DFT results

| Compound | Symmetry | Case | Functional | Remark | Result |
|---|---|---|---|---|---|
| Al | Fm-3m | close-packed B-type step (triangular microfacet) on the (111) surface, unreconstructed, one layer high, from the vicinal (221) surface with terraces 8.2 Å wide, for the Al atom with 11 neighbours within 3.41 Å | DFT-PBEsol | - | z − z_bulk (z along the outward normal of the vicinal surface) 0.08 Å; average change from bulk in the lengths of bonds to neighboring atoms 0.2 % |
| gaseous Ga(OEt)2 | - | name: diethoxogallium | binary-encounter-Bethe (BEB) theory on Hartree-Fock orbitals with an ωB97M-V threshold | not checked against measurements | electron-impact ionization rate constant (Maxwellian EEDF, T_e = 2 eV) 3.3e-16 m³/s; electron-impact ionization rate constant (Maxwellian EEDF, T_e = 3 eV) 2.6e-15 m³/s; electron-impact ionization rate constant (Maxwellian EEDF, T_e = 5 eV) 1.8e-14 m³/s; electron-impact ionization rate constant (Maxwellian EEDF, T_e = 10 eV) 9.9e-14 m³/s |
| amorphous InGaZnO4 with 6.9×10¹⁴ OH/cm² | - | reaction Ru(EtCp)2 → Ru(EtCp)* + EtCp* (Ru(EtCp)2 = bis(ethylcyclopentadienyl)ruthenium), 1.16 nm² cell | r2SCAN+rVV10 | one patch of a glass that a learned potential made; the slab has a lower form | r(Ru–O) for the bond formed, product structure 2.17 Å; r(C–Zn) for the bond formed, product structure 2.15 Å |
| wet-etch step in which aqueous H2F3⁻ breaks the Si-O bond of the SiO2 cluster model SiF3-OSiH3 | - | 3 further explicit waters, etchant at 1 mol/L, associative path | ωB97M-V/C-PCM//B3LYP-D4 | this method missed its lab check | Gibbs free energy change at 25 °C on going from the separated reactants to transition state 4 (breaking of the Si-O bond) -7.9 kJ/mol; free energy of the product complex with respect to the isolated reactants at 25 °C -26.4 kJ/mol |
| SeZn | - | silicon at the selenium position | DFT-HSE06 | - | minimum Si–Se interatomic distance in charge state +4 2.43 Å; silicon displacement from the lattice site in the +4 charge state 2.09 Å; minimum Si–Zn interatomic distance in charge state +2 2.37 Å; silicon displacement from the lattice site in the +2 charge state 1.17 Å; minimum Si–Zn interatomic distance in charge state 0 2.37 Å; silicon displacement from the lattice site in the 0 charge state 0.08 Å |
| MFM capacitor at 0 V (ferroelectric: tetragonal P4mm PbTiO3 (001), both electrodes: Rh (001)) | - | 17 cation planes thick, ending in TiO2, fcc Rh strained to fit the film, abrupt single-domain model | PBEsol on r2SCAN+rVV10 geometries | the same calculation in r2SCAN+rVV10 missed its lab check; carriers spilled into the film in r2SCAN+rVV10, so barriers and fields reflect a pinned band edge, not the interface; includes any change in the interface's bonding | ΔΦ_B for electrons (P away from electrode − P toward electrode) 0.83 eV |
| a 4-atom Sn cluster on Si(111), with one H on each top Si atom | - | - | r2SCAN+rVV10 | this method missed its lab check; reactions weren't searched for, so a lower one may exist | energy of the surface-bond-breaking configuration relative to the lowest-energy intact configuration -0.16 eV |
| aqueous conversion of [Co(C2H8N2)(OH)(H2O)3]⁺ (octahedral, quartet, ligand bound by 2 amine N) to [Co(C2H8N2)(OH)(H2O)2]⁺ (trigonal bipyramidal, quartet, ligand bound by 2 amine N) | - | balanced by liquid water; ligand, in any protonation state: ethylenediamine | ωB97M-V/SMD//B3LYP-D4 with 12 explicit outer waters and a learned potential's vibrations | not checked against measurements; unsure by about 10 kJ/mol | Gibbs energy change under standard-state conditions at 25 °C 9.0 kJ/mol |